DFT results

With HSE06 hybrid DFT, we obtain for the Ge_La–Hᵢ center in hexagonal La₂O₃ (charge +1, spin 1/2, about Cs symmetry, nucleus: La with 7 O at 2.34 to 2.68 Å, 3.46 Å from the atom with the most spin, mean of 2 alike) (remark: this charge is never the stable one; the isotropic part lacks core polarization) an isotropic ¹³⁹La hyperfine coupling a of 16.7 MHz and an axial ¹³⁹La hyperfine coupling b (A∥ = a + 2b) of 0.84 MHz.
With RPBE on rescaled r²SCAN geometries, we obtain for B trapped at a vacancy of C in Ti2CN (I41/amd) (B next to 6 Ti) (remark: not checked against measurements; the lone vacancy reconstructs, with one N atom moved from its own site to a site of C) a binding energy of interstitial B to the vacancy (positive if they attract, without zero-point energy) of 3.17 eV and a binding energy of interstitial B to the vacancy (positive if they attract, with zero-point energy from r2SCAN) of 3.20 eV.
With r²SCAN+rVV10, we obtain for a shorted capacitor of polar (Pca21) Hf0.5Zr0.5O2 (001) between W(110) electrodes (8 cation planes thick, ordered alloy, bcc W strained to fit the film, abrupt single-domain model, polarization counted from cubic fluorite, with Zr in place of all the outermost cations at its top interface, polarized away from the top interface, planes counted from the interface that the polarization points away from) (remark: not checked against measurements) a density of states at the Fermi level in cation plane 7 of 0.0086 per eV per cation and a density of states at the Fermi level in cation plane 8 of 0.22 per eV per cation.
Calculations on the reaction SiH2Cl2(g) → SiH2Cl* + Cl* (dissociative adsorption; SiH2Cl goes to the Ge atom and Cl to the B atom) at the two atoms of one dimer (bare Ge and bare B) on otherwise H-covered Ge(001)-2×1 (2.56 nm² cell) with rev-vdW-DF2//r²SCAN+rVV10 (remark: not checked against measurements; its electronic state is in doubt) yield a reaction energy (from the separated reactants to the product) of -1.29 eV.